Calculated properties

Ru(0001)-p(2×2)-O (θ = 1/4, hcp sites), surface Ru atom (bonded to 9 Ru, and to Cl of the adsorbate; 1.2 Å below the adsorbate-free surface's top heavy atom) beside reacted HCl (split into Cl (on Ru) and H (on Ru)), adsorbed at a surface density of 0.99 × 10¹⁴ per cm² by RPBE ΔSCF on r2SCAN+rVV10 geometries (remark: other products may be lower) -> Ru 3d5/2 core-level binding energy relative to EF (calibrated against one experimental peak) 279.63 eV, ΔEB(Ru 3d5/2) relative to the substrate line -0.37 eV